Calculated properties

MgAl6HfN8 [C2/m], S incorporated on the N sublattice (S_N) (site 2 of 4), 1/16 substitution; DFT-LDA (remark: doubtful: it includes the strain energy of another functional's geometry); substitutional energy 3.75 eV
fluorite-type nickel disilicide, Rh incorporated on the Ni sublattice (Rh_Ni), 1/8 substitution; optB88-vdW (remark: doubtful: it includes the strain energy of another functional's geometry); substitutional energy -0.40 eV
ZrTaNb4N6 [P3m1], W incorporated on the Nb sublattice (W_Nb) (site 4 of 4), 1/16 substitution; r2SCAN-L (remark: doubtful: it includes the strain energy of another functional's geometry); substitutional energy 2.24 eV
Mg2HfZrN4 [P2/m], Li substituting for Mg (site 1 of 2), 1 in 8; DFT (r2SCAN); substitutional energy 2.23 eV
Y2BiO2 [I4/mmm], In incorporated on the Y sublattice (In_Y), 1/10 substitution; DFT (PBEsol); substitutional energy 4.99 eV
YRu2CP [C2/c], La substituting for Y, 1 in 6; r2SCAN+SOC (remark: doubtful: it includes the strain energy of another functional's geometry); substitutional energy 0.45 eV
Ti2As [Pnma], Ga substituting for As, 1 in 8; DFT-LDA (remark: doubtful: it includes the strain energy of another functional's geometry); substitutional energy 1.87 eV
ZrO2 [P42/nmc], Cd substituting for Zr, 1 in 16; DFT (PBEsol); substitutional energy 11.06 eV
Ta2Nb2TiC5 [R3m], vanadium incorporated on the Nb sublattice (site 2 of 2), 1/8 substitution; DFT (PBEsol); substitutional energy 0.60 eV
W5MoIr5Cu [Pm], Ta incorporated on the W sublattice (Ta_W) (site 5 of 5), 1/10 substitution; DFT (PBEsol); substitutional energy -0.51 eV
Ta4W3 [R-3m], vanadium incorporated on the Ta sublattice (next to 5 Ta and 3 W), 1/16 substitution; DFT (r2SCAN); substitutional energy 0.05 eV
Cd2SnO4 [Pbam], Al substituting for Sn, 1 in 4; DFT-LDA; substitutional energy -1.29 eV
CaHf2Ir2 [I4/mmm], Zr incorporated on the Hf sublattice (Zr_Hf), 1/10 substitution; DFT (r2SCAN); substitutional energy 0.13 eV
Pt3Al [P4/mbm], Au substituting for Al, 1 in 8; hybrid DFT (HSE06); substitutional energy 4.22 eV
Zr3Ti5N8 [F222], P incorporated on the N sublattice (P_N) (site 2 of 5), 1/16 substitution; DFT (r2SCAN); substitutional energy 3.78 eV
Hf4Ru7Ge6 [Im-3m], Y incorporated on the Hf sublattice (Y_Hf), 1/8 substitution; DFT (PBEsol); substitutional energy 0.01 eV
fergusonite LaNbO4 [C2/c], Gd substituting for La, 1 in 4; DFT (r2SCAN) (remark: doubtful: it includes the strain energy of another functional's geometry); substitutional energy 0.25 eV
zinc aluminate spinel, vanadium incorporated on the Al sublattice, 1/8 substitution; DFT (PBEsol); substitutional energy 2.62 eV
Ca2AuGe2 [C2/m], Ta substituting for Ca (11-fold site), 1 in 12; DFT (PBEsol); substitutional energy 2.97 eV
Hf2ZrTiSe8 [P2/m], Y incorporated on the Hf sublattice (Y_Hf), 1/6 substitution; r2SCAN+rVV10 (remark: doubtful: it includes the strain energy of another functional's geometry); substitutional energy -0.19 eV
Sr2GeO4 [P21/c], Se substituting for O (site 1 of 4), 1 in 16; DFT (PBEsol); substitutional energy 3.43 eV
TiNbSi2As2 [P4mm], Mn incorporated on the Ti sublattice (Mn_Ti), 1/4 substitution; hybrid DFT (HSE06) (remark: doubtful); substitutional energy 2.67 eV
stannite-type copper zinc germanium selenide, Sb incorporated on the Se sublattice (Sb_Se), 1/16 substitution; r2SCAN+D3(BJ)+SOC (remark: doubtful: it includes the strain energy of another functional's geometry); substitutional energy 1.41 eV
Sc2S [P6_3mc], N incorporated on the S sublattice (N_S), 1/8 substitution; PET-MAD-S 1.6 (machine-learned potential); substitutional energy 0.36 eV